First-principles data

Formula; Symmetry; Theory; Remark; Mixing energy relative to TiAl4 and TaAl4 in the R-3m structure [meV/atom]
TaTiAl8; P2/m, no. 10; PBEsol; doubtful: it includes the strain energy of another functional's geometry; -2.712